Computed values

diffusion of the pair of substitutional Ta and a vacancy on Al sites along the Σ5 (310)[001] symmetric tilt grain boundary in CsCl-type IrAl
functional: DFT-r2SCAN
remark: not checked against measurements
ΔE_seg (reference: same defect in bulk IrAl, negative = segregation favored): -1.20 eV